DFT results

formula, symmetry, case, method, remark, result, measured
cubic SeZn, -, W_Zn center, r2SCAN with HSE06 band edges, -, transition level above valence band (+2/+1) 1.25 eV; transition level below conduction band (+2/+1) 1.16 eV; transition level above valence band (+1/0) 1.97 eV; transition level below conduction band (+1/0) 0.44 eV, -
zinc-blende CdS, -, Cl_S center, HSE06, further charges may be stable, transition level above valence band (+1/0) 2.08 eV; transition level below conduction band (+1/0) 0.03 eV, "CdS (P63mc): defect level below the conduction band 0.03 eV (for Cl, donor, S site), defect level below the conduction band 0.03 eV (for Cl, donor, on S site)"
Mg3TeSe2, Cc, "interstitial Se, in the growth that favours it most", r2SCAN+rVV10 with HSE06 band edges, -, formation energy with Fermi level in mid gap 2.32 eV, -
(110)-oriented AlCo₂SbTa₂ surface, "I4̄2d, no. 122", "outermost layer AlCo2SbTa2, subsurface AlCo2SbTa2, from the bulk band edges", r2SCAN, -, ionization energy 4.77 eV, -
As₆Ca₅Sn₂, "Pbam, no. 55", "O_As center, 4h site at (0.07, 0.39, 0.5), under the most favorable growth conditions for the defect", r2SCAN+rVV10 with HSE06 band edges, -, formation energy with Fermi level in mid gap 1.41 eV, -
(110)-oriented B1 FRb surface, -, "outermost layer a half layer of FRb, subsurface FRb, from the bulk band edges", r2SCAN, -, electron affinity -0.12 eV, -
BaGeO₆Te, "P6̄c2, no. 188", Al_Ge center, r2SCAN with HSE06 band edges, further charges may be stable, zero phonon line (electron capture at charge 0) 3.12 eV; relaxation energy (electron capture at charge 0) 1.59 eV; mean phonon energy (electron capture at charge 0) 67 meV; lower bound on the Huang Rhys factor (electron capture at charge 0) 23.7; classical barrier to nonradiative capture (electron capture at charge 0) 0.37 eV; emission peak if radiative (electron capture at charge 0) 1.53 eV, -
(100)-oriented AgAlGeO₄ surface, "I4̄, no. 82", "outermost layer a half layer of O, subsurface O, from the bulk band edges", HSE06, -, electron affinity 5.32 eV, -